Q: What does RPBE give for PtCs₂Ge₂ (space group P1̄) (compare: mixture)?
A: The GGA-RPBE atomic volume is 43.55 Å³/atom and the RPBE formation energy is -0.265 eV atom⁻¹.

Q: What does r2SCAN give for CuRh₃ (space group I4/mmm)?
A: The ρ_calc is 11.67 g cm⁻³, the formation energy with respect to competing phases is 30 meV atom⁻¹, the cohesion energy is 5.02 eV atom⁻¹ and the N(E_F) is 1.13 per eV per atom.

Task: estimate the r2SCAN result for ZnBa₂TeF₄ (space group Pmn2₁).
Answer: total magnetic moment per atom 0.00 μB/atom

Task: estimate the r2SCAN result for the (0001) facet of Hf₆MgN₃S₆ (space group P3̄1m).
Answer: work function Φ 3.33 eV

Task: estimate the r2SCAN result for the (001) facet of ZnW₃Zr (space group P4/nmm).
Answer: work function Φ 3.91 eV

Task: estimate the r2SCAN result for InAuTh (space group F4̄3m).
Answer: formation energy from the elements -0.73 eV atom⁻¹

Q: What does HSE06 give for In₁₁GdGe₆Te₃₅Se (space group P1)?
A: The theoretical VBM–CBM gap is 0.97 eV.

Task: estimate the r2SCAN result for MgB2C2 (space group Pnnm).
Answer: bulk modulus B 147 GPa